DFT results

Ti$_4$N [Pm$\bar{3}$m], cell parameters taken from Zr$_4$N by DFT-LDA => magnetic moment 0.00 μB/atom
MgCd7SSe7 [P3m1] by r2SCAN+rVV10 => hole eff. mass (directional harmonic avg.) 0.365 m₀
ordered RbMg$_{0.5}$Cd$_{0.5}$As [P$\bar{4}$m2] by DFT-LDA => mean atomic volume 26.9 Å³ per atom
3C-silicon carbide [F$\bar{4}$3m], +3% equibiaxial strain in (111) by DFT (PBEsol) => lowest zone-centre optic mode frequency (negative when imaginary) 724.2 1/cm
strontium triarsenide [C2/m], cell parameters taken from SrP$_3$ by DFT (PBEsol) (remark: without LO-TO splitting) => highest Γ-point phonon frequency 275 1/cm
Cd4MgTe5 [R3m] by PET-MAD-S 1.6+D3(BJ) (machine-learned potential) => lowest zone-centre optic mode frequency (negative when imaginary) 19.05 1/cm, lattice thermal conductivity at 300 K, averaged over x, y and z 3.837 W m⁻¹ K⁻¹, phonon thermal conductivity perpendicular to the c-axis at 300 K 4.043 W m⁻¹ K⁻¹, mean κ$_{lat}$ of the monoisotopic crystal at T = 300 K 3.905 W m⁻¹ K⁻¹
ordered Sr$_2$Mg$_{0.5}$Zn$_{0.5}$AlIn$_2$ [P1] by r2SCAN+D3(BJ) => density of electronic states g(E) within roughly 0.4 eV on either side of the Fermi level 0.369 states/eV per atom, Sr$_2$MgAlIn$_2$–Sr$_2$ZnAlIn$_2$ mixing energy (Cm endmembers as reference) 3.367 meV/atom
Zr$_3$VIn$_2$C$_2$ [P3m1] by hybrid DFT (HSE06) => calculated electronic band gap 0.00 eV
iron tetranitride [P$\bar{1}$], -3% equibiaxial strain in (001) by vdW-DF => density of electronic states g(E) within roughly 0.2 eV on either side of the Fermi level 0.330 states/eV per atom, near-E$_F$ spin polarization -45.01 %, largest atomic spin magnetic moment 0.115 Bohr magnetons, strain energy per atom 25.96 meV/atom, direction-averaged in-plane stress σ$_{ip}$ (positive for tension) -18.36 GPa
KLiMgSe2 [I-4m2] by DFT (r2SCAN) => a-axis lattice constant 4.246 Å, c-axis lattice parameter 13.89 Å, density ρ 3.027 g/cm3, average distance from each atom to its closest neighbor 2.782 Å
TlGaPAs [R3m], cell parameters taken from InGaPAs by PET-MAD-S 1.6 (machine-learned potential) (remark: without LO-TO splitting) => highest Γ-point phonon frequency 372 1/cm
HfCuAl [Immm] by DFT (r2SCAN) => calculated electronic band gap 0.00 eV
SrLuZn2Si2 [P-3m1], on the lattice of SrLaZn2Si2 by DFT (PBEsol) => ρ$_{ph}$(300 K) in the ab plane 38.55 μΩ·cm, 300 K lattice-scattering resistivity along c 244.8 μΩ·cm, electron-phonon coupling strength λ 0.464, average distance an electron travels between collisions at 300 K 3.995 nm
RhPt$_2$NiAl$_4$ [Cmmm] by BLYP => calculated electronic band gap 0.00 eV
Cd2MnO3 [P63mc] by DFT (r2SCAN) (remark: not the ground state; doubtful: two programs disagree under PBEsol) => largest atomic spin magnetic moment 4.130 Bohr magnetons
In2Al3P3As2 [R3m], on the lattice of In2Ga3P3As2 by HISS => calculated smallest direct gap 2.228 eV